TiSiC2 [P3m1, #156] / PBE / formation energy: -0.18 eV/atom
Pb2AlTaO6 [Fm-3m, #225] / AM05 / formation energy: -2.25 eV/atom